Simulation summary

| crystal | space group | system | method | remark | energy of formation [eV] |
|---|---|---|---|---|---|
| AlGa2InO6 | #8 | V_O^0 defect (next to 2 Al, 1 Ga and 1 In), 30-atom host supercell, chemical potentials taken from the elemental phases | MACE-MPA-0 (machine-learned potential) | - | 4.81 |
| Cu2InGaO4 | C2/m | neutral Ga vacancy, 32-atom cell, from the pure elements | DFT-r2SCAN | doubtful | 5.68 |
| alpha-Mg3Sb2 | - | V_Sb^0 defect, 45-atom supercell at -1.5% equibiaxial strain parallel to (0001), Mg-rich growth conditions | PET-OMAD-S (machine-learned potential) | - | 0.83 |
| GeO8SiZr2 | #82 | V_O^0 defect (next to 1 Si), 24-atom host supercell, chemical potentials taken from the elemental phases | DFT-PBEsol | doubtful: it includes the strain energy of another functional's geometry | 5.90 |